Relaxed structures from a DFT study of Cd on Zn's site at the perfect screw dislocation in ZnTe (F-43m)

They can include metastable forms and reference structures, such as a clean host or a free molecule. Learned potentials proposed many of the starting structures, and made any amorphous part.

The defect in the dipole's cell (CdTe288Zn287), relaxed in r2SCAN:
576
Lattice="22.9788 -21.1906 2.1604 22.2197 21.1906 -2.162 0 0 17.2967" pbc="T T T"
Zn 32.436 11.051 -1.008
Te 14.874 10.113 -0.909
Zn 14.902 7.458 -0.761
Te 29.928 10.198 -0.754
Te 17.368 13.628 -0.76
Zn 29.93 7.553 -0.693
Zn 17.38 10.98 -0.724
Zn 27.39 14.589 -0.662
Te 22.407 10.138 -0.599
Zn 24.901 11.042 -0.608
Te 24.892 13.693 -0.588
Zn 19.864 14.517 -0.612
Te 19.931 6.581 -0.549
Te 27.442 6.657 -0.515
Zn 22.421 7.488 -0.494
Te 19.841 17.165 -0.496
Zn 22.325 18.077 -0.421
Zn 19.97 3.931 -0.336
Zn 27.479 4.015 -0.283
Te 25.005 3.096 -0.229
Te 22.228 20.72 -0.148
Te 22.656 -0.465 0.11
Zn 17.667 0.381 0.086
Zn 25.126 0.46 0.137
Te 15.219 -0.549 0.172
Te 30.137 -0.404 0.317
Zn 32.581 0.55 0.313
Te 6.107 3.152 0.328
Zn 22.715 -3.109 0.363
Te 27.742 -3.942 0.47
Zn 38.784 3.903 0.474
Zn 15.232 -3.168 0.568
Zn 30.243 -3.059 0.596
Zn 8.557 4.1 0.633
Te 36.285 3.067 0.785
Te 8.592 6.723 0.761
Te 32.806 -7.48 0.851
Te 35.297 -3.943 0.913
Zn 12.74 -6.668 0.967
Zn 35.31 -6.599 1.047
Te 12.741 -4.036 0.973
Zn 33.699 7.505 1.026
Te 11.106 10.155 1.015
Zn 11.123 7.503 1.127
Te 33.705 10.153 1.111
Zn 13.613 11.021 1.212
Te 10.217 -7.49 1.253
Zn 37.803 -3.161 1.446
Te 13.695 2.951 1.424
Te 16.158 6.548 1.445
Zn 28.666 11.077 1.429
Zn 16.106 14.498 1.388
Zn 7.661 -3.086 1.537
Te 31.2 6.68 1.454
Te 18.642 10.1 1.461
Te 26.168 10.18 1.55
Te 28.665 13.728 1.474
Te 5.147 -3.946 1.65
Zn 18.655 7.447 1.582
Zn 26.179 7.531 1.641
Zn 21.138 10.999 1.553
Te 21.13 13.65 1.552
Zn 23.623 14.553 1.585
Zn 16.18 3.882 1.654
Zn 31.212 4.045 1.685
Te 23.691 6.622 1.686
Te 23.596 17.204 1.719
Te 37.818 -0.538 1.816
Te 21.255 3.056 1.869
Te 28.744 3.126 1.903
Zn 23.733 3.976 1.902
Te 7.425 -0.414 1.954
Zn 40.263 0.385 2.004
Zn 2.469 0.465 2.045
Zn 13.827 0.319 2.232
Zn 21.393 0.421 2.239
Te 18.93 -0.505 2.275
Te 26.397 -0.424 2.344
Te 21.612 -18.14 2.428
Zn 24.084 -17.21 2.428
Zn 28.867 0.505 2.414
Zn 9.69 0.693 2.435
Te 23.983 -3.98 2.548
Zn 4.838 4.038 2.504
Te 24.058 -14.566 2.624
Zn 18.972 -3.148 2.552
Zn 26.47 -3.07 2.598
Te 40.091 3.002 2.555
Zn 19.04 -13.738 2.7
Zn 26.542 -13.647 2.689
Zn 21.52 -10.184 2.723
Te 21.515 -7.537 2.7
Zn 24.003 -6.626 2.688
Te 16.494 -4.061 2.722
Te 34.052 -0.36 2.723
Te 16.547 -14.634 2.837
Te 19.029 -11.091 2.797
Te 26.541 -11.002 2.751
Te 29.036 -7.452 2.811
Zn 16.501 -6.7 2.828
Te 31.535 -3.92 2.806
Te 9.871 3.255 2.826
Zn 29.035 -10.097 2.883
Zn 14.003 -10.208 3.03
Zn 31.544 -6.575 2.971
Zn 34.04 -3.006 3.016
Te 14 -7.565 3.093
Zn 34.952 4.004 3.107
Te 34.977 6.63 3.14
Zn 11.501 -3.088 3.166
Te 36.573 -7.517 3.255
Te 12.39 6.589 3.347
Zn 32.436 11.053 3.318
Te 11.644 -0.495 3.447
Te 14.874 10.113 3.413
Zn 8.955 -6.58 3.461
Zn 12.444 3.935 3.469
Te 39.075 -4.052 3.619
Te 8.969 -3.921 3.627
Zn 14.902 7.458 3.562
Zn 29.93 7.556 3.632
Te 29.928 10.2 3.571
Zn 17.381 10.975 3.601
Te 17.372 13.622 3.566
Te 22.407 10.137 3.725
Zn 24.901 11.041 3.716
Te 24.893 13.693 3.735
Zn 19.867 14.513 3.713
Zn 27.391 14.589 3.662
Zn 41.56 -3.154 3.836
Zn 3.865 -3.08 3.85
Te 19.931 6.58 3.774
Te 27.441 6.66 3.809
Zn 22.421 7.488 3.83
Te 19.845 17.16 3.831
Zn 36.417 0.424 3.914
Te 17.49 3.009 3.885
Te 32.494 3.151 3.854
Zn 22.328 18.074 3.903
Zn 19.969 3.931 3.988
Zn 27.478 4.018 4.04
Te 41.51 -0.514 4.138
Te 25.004 3.097 4.095
Te 3.728 -0.432 4.171
Zn 43.967 0.421 4.212
Zn 6.167 0.536 4.171
Te 22.238 20.718 4.184
Te 22.657 -0.463 4.435
Zn 17.666 0.381 4.409
Te 15.219 -0.549 4.496
Zn 25.126 0.462 4.462
Te 25.353 -18.09 4.566
Zn 20.343 -17.257 4.632
Te 30.161 -0.396 4.637
Zn 32.609 0.558 4.649
Te 20.235 -4.023 4.726
Zn 22.716 -3.107 4.687
Te 6.107 3.152 4.652
Te 20.308 -14.612 4.836
Zn 22.794 -13.697 4.8
Te 27.749 -3.937 4.793
Zn 38.769 3.866 4.779
Te 27.81 -14.514 4.853
Te 22.786 -11.05 4.88
Zn 25.276 -10.137 4.906
Te 25.272 -7.49 4.864
Zn 20.252 -6.669 4.86
Zn 27.765 -6.585 4.947
Zn 15.232 -3.168 4.893
Zn 30.25 -3.052 4.919
Zn 15.284 -13.745 5.046
Zn 17.767 -10.218 4.978
Te 17.763 -7.574 4.979
Te 36.292 2.94 5.038
Zn 8.557 4.1 4.957
Zn 30.296 -13.607 5.058
Te 30.302 -10.968 5.07
Te 8.592 6.723 5.085
Te 15.266 -11.097 5.16
Te 32.806 -7.479 5.174
Te 35.3 -3.955 5.244
Zn 32.819 -10.132 5.295
Zn 12.74 -6.667 5.292
Te 12.741 -4.035 5.297
Te 11.106 10.155 5.338
Zn 35.311 -6.607 5.373
Zn 33.694 7.516 5.36
Te 33.703 10.16 5.441
Zn 11.123 7.503 5.451
Zn 13.615 11.017 5.537
Te 10.217 -7.488 5.578
Te 13.694 2.951 5.747
Zn 16.104 14.504 5.706
Zn 37.8 -3.155 5.757
Te 16.158 6.547 5.769
Te 31.197 6.684 5.781
Te 18.644 10.095 5.784
Zn 28.665 11.078 5.754
Te 28.665 13.729 5.799
Zn 7.661 -3.086 5.861
Zn 18.656 7.443 5.907
Te 26.167 10.181 5.875
Zn 21.139 10.996 5.878
Te 21.132 13.647 5.877
Zn 23.624 14.551 5.909
Te 5.148 -3.946 5.973
Zn 16.179 3.881 5.978
Zn 31.206 4.048 6.01
Te 23.689 6.623 6.01
Zn 26.177 7.532 5.965
Te 23.598 17.202 6.043
Te 37.76 -0.523 6.052
Te 21.254 3.057 6.193
Te 28.74 3.127 6.227
Zn 23.731 3.977 6.225
Te 7.426 -0.414 6.277
Zn 40.225 0.383 6.308
Zn 2.476 0.465 6.373
Te 18.928 -0.505 6.598
Zn 13.827 0.319 6.556
Zn 21.39 0.422 6.561
Te 26.403 -0.423 6.664
Zn 28.876 0.505 6.731
Te 21.62 -18.138 6.756
Zn 24.09 -17.207 6.755
Zn 9.692 0.693 6.758
Zn 4.84 4.038 6.829
Te 24.061 -14.564 6.949
Te 23.984 -3.98 6.871
Zn 18.971 -3.148 6.877
Zn 26.471 -3.069 6.921
Te 40.079 2.998 6.875
Zn 19.03 -13.751 7.024
Zn 26.544 -13.646 7.014
Zn 21.517 -10.189 7.047
Te 21.514 -7.54 7.023
Zn 24.003 -6.628 7.012
Te 16.494 -4.061 7.046
Te 19.026 -11.101 7.121
Te 26.542 -11.001 7.076
Te 29.036 -7.452 7.136
Te 31.534 -3.922 7.13
Te 34.037 -0.369 7.058
Te 9.87 3.255 7.15
Te 16.537 -14.663 7.158
Zn 29.036 -10.098 7.208
Zn 16.5 -6.699 7.153
Zn 31.544 -6.577 7.295
Zn 34.039 -3.014 7.342
Zn 14.003 -10.206 7.358
Te 14 -7.564 7.419
Zn 34.956 3.958 7.404
Te 34.979 6.594 7.449
Zn 11.501 -3.088 7.491
Te 36.574 -7.521 7.58
Zn 32.434 11.054 7.647
Te 12.39 6.588 7.67
Te 14.875 10.11 7.737
Zn 8.955 -6.58 7.787
Te 11.644 -0.496 7.772
Zn 12.444 3.934 7.793
Te 39.072 -4.044 7.931
Zn 14.902 7.455 7.886
Te 29.926 10.201 7.897
Zn 17.381 10.973 7.922
Te 17.373 13.619 7.881
Te 8.969 -3.921 7.952
Zn 29.926 7.557 7.958
Zn 24.9 11.041 8.041
Zn 19.866 14.513 8.035
Zn 27.39 14.588 7.987
Te 19.931 6.58 8.1
Te 27.438 6.66 8.133
Te 22.406 10.137 8.05
Te 24.892 13.692 8.061
Zn 41.558 -3.154 8.157
Zn 3.867 -3.081 8.174
Zn 36.41 0.412 8.202
Te 17.489 3.009 8.21
Te 32.49 3.139 8.172
Zn 22.421 7.487 8.155
Te 19.846 17.161 8.151
Zn 22.328 18.074 8.226
Zn 19.969 3.931 8.313
Te 41.488 -0.514 8.444
Te 25 3.096 8.418
Zn 27.474 4.017 8.364
Te 3.733 -0.434 8.497
Zn 43.951 0.418 8.53
Zn 6.171 0.536 8.496
Te 22.235 20.718 8.499
Zn 17.666 0.381 8.735
Te 15.219 -0.549 8.821
Te 22.653 -0.465 8.755
Zn 25.122 0.46 8.778
Te 25.355 -18.091 8.893
Zn 20.335 -17.264 8.954
Te 20.233 -4.026 9.05
Zn 22.714 -3.109 9.01
Te 30.153 -0.4 8.961
Zn 32.603 0.548 8.986
Te 6.107 3.151 8.977
Zn 22.789 -13.7 9.124
Te 27.746 -3.94 9.117
Zn 38.762 3.861 9.101
Te 20.303 -14.618 9.16
Te 27.81 -14.514 9.178
Te 22.783 -11.053 9.204
Zn 25.273 -10.14 9.23
Te 25.27 -7.493 9.188
Zn 20.25 -6.672 9.183
Zn 15.232 -3.168 9.217
Zn 30.247 -3.055 9.242
Zn 17.763 -10.225 9.301
Te 17.761 -7.58 9.303
Zn 27.763 -6.588 9.271
Zn 8.558 4.099 9.282
Zn 15.28 -13.759 9.364
Zn 30.296 -13.608 9.383
Te 30.301 -10.97 9.394
Te 36.291 2.926 9.353
Te 8.592 6.722 9.409
Te 15.263 -11.109 9.482
Te 32.805 -7.483 9.499
Zn 32.818 -10.135 9.619
Zn 12.74 -6.668 9.617
Te 12.741 -4.036 9.622
Te 35.299 -3.963 9.568
Zn 35.31 -6.614 9.698
Zn 33.698 7.493 9.673
Te 11.105 10.152 9.662
Zn 11.123 7.5 9.775
Te 33.704 10.143 9.761
Te 10.216 -7.488 9.905
Zn 13.614 11.012 9.861
Zn 16.108 14.489 10.024
Zn 37.799 -3.162 10.074
Te 13.694 2.951 10.072
Te 16.158 6.548 10.094
Te 31.196 6.678 10.102
Te 18.641 10.1 10.111
Zn 28.663 11.078 10.079
Te 28.664 13.729 10.124
Zn 7.661 -3.086 10.186
Zn 18.655 7.447 10.232
Te 26.166 10.18 10.2
Zn 21.138 10.998 10.203
Te 21.129 13.649 10.202
Zn 23.622 14.552 10.234
Te 5.148 -3.946 10.299
Te 37.756 -0.53 10.339
Zn 16.179 3.882 10.303
Zn 31.204 4.042 10.329
Te 23.689 6.621 10.335
Zn 26.176 7.531 10.291
Te 23.595 17.203 10.369
Te 21.254 3.056 10.518
Te 28.736 3.124 10.548
Te 7.427 -0.414 10.603
Zn 40.219 0.379 10.626
Zn 23.732 3.975 10.551
Zn 2.474 0.464 10.694
Te 18.929 -0.506 10.923
Zn 13.827 0.319 10.881
Zn 21.392 0.42 10.886
Te 26.386 -0.428 10.984
Zn 28.854 0.501 11.045
Te 21.612 -18.141 11.079
Zn 24.085 -17.211 11.079
Zn 9.691 0.693 11.085
Te 23.979 -3.984 11.194
Zn 18.97 -3.15 11.2
Zn 26.464 -3.073 11.242
Te 40.071 2.993 11.199
Zn 4.837 4.036 11.153
Te 24.057 -14.567 11.273
Zn 19.026 -13.755 11.348
Zn 26.541 -13.649 11.338
Te 21.511 -7.544 11.347
Zn 23.999 -6.631 11.335
Te 19.022 -11.105 11.445
Te 26.539 -11.004 11.4
Zn 21.513 -10.192 11.371
Te 16.493 -4.063 11.37
Te 34.023 -0.375 11.372
Te 16.534 -14.668 11.481
Zn 29.033 -10.101 11.532
Te 29.033 -7.456 11.46
Zn 16.499 -6.703 11.477
Te 31.53 -3.928 11.454
Te 9.871 3.255 11.475
Zn 31.541 -6.583 11.619
Zn 14.002 -10.213 11.679
Te 13.999 -7.57 11.742
Zn 34.036 -3.022 11.662
Zn 34.95 3.948 11.737
Zn 11.501 -3.087 11.815
Te 34.979 6.585 11.772
Te 36.574 -7.528 11.903
Te 12.39 6.589 11.995
Zn 32.435 11.05 11.964
Zn 8.954 -6.578 12.111
Te 11.645 -0.496 12.096
Zn 12.444 3.935 12.118
Te 14.874 10.112 12.064
Te 39.08 -4.063 12.238
Zn 14.902 7.457 12.212
Te 29.927 10.199 12.22
Te 17.367 13.628 12.214
Te 8.969 -3.92 12.277
Zn 29.928 7.553 12.28
Zn 17.379 10.98 12.25
Zn 27.389 14.589 12.311
Te 19.931 6.581 12.424
Te 22.406 10.137 12.374
Zn 24.9 11.042 12.366
Te 24.892 13.693 12.385
Zn 19.863 14.515 12.361
Zn 41.56 -3.155 12.478
Zn 3.865 -3.081 12.499
Zn 36.4 0.401 12.49
Te 17.49 3.009 12.534
Te 32.483 3.129 12.492
Te 27.44 6.657 12.457
Zn 22.421 7.488 12.48
Te 19.84 17.163 12.477
Zn 19.969 3.931 12.637
Zn 22.324 18.075 12.551
Te 25.003 3.094 12.744
Zn 27.477 4.014 12.689
Te 41.498 -0.515 12.756
Te 3.728 -0.433 12.821
Zn 43.957 0.417 12.848
Zn 6.167 0.536 12.821
Te 22.229 20.719 12.826
Te 15.22 -0.55 13.145
Te 22.654 -0.466 13.082
Zn 17.667 0.38 13.058
Zn 25.124 0.459 13.108
Te 25.351 -18.092 13.217
Zn 20.328 -17.268 13.279
Zn 22.714 -3.11 13.335
Te 30.121 -0.411 13.27
Zn 32.564 0.532 13.29
Te 6.107 3.151 13.301
Zn 22.786 -13.703 13.447
Te 20.233 -4.027 13.374
Te 27.735 -3.947 13.439
Zn 38.755 3.858 13.427
Te 20.299 -14.621 13.484
Te 27.808 -14.517 13.502
Te 22.78 -11.056 13.528
Te 25.265 -7.497 13.512
Zn 20.249 -6.673 13.508
Zn 15.232 -3.169 13.541
Zn 17.761 -10.227 13.625
Zn 25.27 -10.144 13.554
Te 17.76 -7.581 13.627
Zn 27.757 -6.594 13.594
Zn 30.234 -3.064 13.561
Zn 8.557 4.099 13.606
Zn 15.279 -13.763 13.687
Zn 30.294 -13.611 13.707
Te 30.299 -10.973 13.718
Te 36.288 2.911 13.687
Te 8.592 6.723 13.734
Te 15.262 -11.112 13.806
Te 32.801 -7.489 13.822
Zn 32.816 -10.139 13.942
Zn 12.74 -6.669 13.939
Te 12.741 -4.037 13.945
Te 35.299 -3.975 13.888
Zn 35.307 -6.623 14.02
Zn 33.696 7.503 13.99
Te 11.105 10.154 13.988
Zn 11.123 7.503 14.1
Te 33.704 10.15 14.081
Te 10.217 -7.49 14.225
Zn 13.614 11.018 14.187
Zn 37.81 -3.199 14.379
Te 13.695 2.951 14.396
Te 16.158 6.548 14.419
Te 31.198 6.676 14.425
Te 18.642 10.1 14.434
Zn 28.665 11.077 14.402
Te 28.665 13.728 14.447
Zn 16.102 14.51 14.358
Zn 7.66 -3.085 14.51
Te 26.168 10.18 14.523
Zn 21.138 10.999 14.527
Te 21.129 13.65 14.526
Te 5.147 -3.946 14.623
Te 37.788 -0.578 14.576
Zn 16.18 3.882 14.627
Zn 18.655 7.447 14.556
Zn 26.178 7.531 14.615
Zn 23.622 14.553 14.558
Zn 31.209 4.039 14.652
Te 23.691 6.621 14.659
Te 23.594 17.204 14.692
Te 21.255 3.056 14.842
Te 7.426 -0.414 14.927
Zn 40.225 0.376 14.937
Te 28.741 3.122 14.875
Zn 23.733 3.975 14.875
Zn 2.47 0.464 15.02
Te 18.93 -0.506 15.247
Zn 13.827 0.319 15.204
Zn 21.392 0.42 15.211
Te 26.393 -0.427 15.313
Te 21.608 -18.142 15.404
Zn 24.081 -17.212 15.403
Zn 28.865 0.499 15.377
Zn 9.691 0.693 15.408
Te 23.98 -3.984 15.52
Zn 18.971 -3.149 15.525
Te 40.061 2.992 15.529
Zn 4.838 4.037 15.477
Te 24.055 -14.569 15.596
Zn 26.466 -3.073 15.57
Te 33.906 -0.41 15.621
Zn 19.024 -13.756 15.673
Zn 26.539 -13.651 15.662
Te 26.537 -11.007 15.724
Zn 21.513 -10.192 15.695
Te 21.511 -7.543 15.672
Zn 23.999 -6.631 15.66
Te 16.494 -4.062 15.694
Te 16.532 -14.67 15.806
Te 19.022 -11.105 15.769
Te 29.025 -7.463 15.784
Zn 16.5 -6.701 15.8
Te 31.508 -3.946 15.775
Te 9.871 3.255 15.799
Zn 29.03 -10.107 15.856
Zn 31.533 -6.596 15.944
Zn 14.002 -10.21 16.001
Zn 34.006 -3.046 15.967
Te 14 -7.568 16.065
Zn 11.501 -3.088 16.138
Zn 34.954 3.979 16.066
Te 34.977 6.612 16.092
Te 36.573 -7.52 16.23
Te 12.39 6.589 16.319
Zn 8.955 -6.581 16.433
Te 11.644 -0.496 16.419
Zn 12.444 3.935 16.441
Te 39.066 -4.037 16.584
Te 8.969 -3.922 16.6
Zn 41.555 -3.151 16.806
Zn 3.864 -3.081 16.823
Te 32.495 3.14 16.821
Cd 36.38 0.444 16.85
Te 17.49 3.009 16.858
Te 41.48 -0.51 17.088
Te 3.728 -0.433 17.144
Zn 6.167 0.536 17.144
Zn 43.946 0.418 17.175
Te 25.352 -18.092 17.539
Zn 20.321 -17.27 17.605
Te 20.235 -4.025 17.698
Te 20.3 -14.621 17.808
Te 27.809 -14.515 17.825
Zn 22.787 -13.703 17.771
Te 25.267 -7.495 17.837
Zn 20.251 -6.67 17.832
Te 22.781 -11.055 17.852
Zn 17.764 -10.222 17.949
Zn 25.271 -10.142 17.878
Zn 27.76 -6.59 17.92
Zn 15.282 -13.753 18.01
Zn 30.295 -13.608 18.031
Te 30.302 -10.969 18.042
Te 17.762 -7.577 17.951
Te 15.264 -11.104 18.129
Zn 32.819 -10.132 18.268
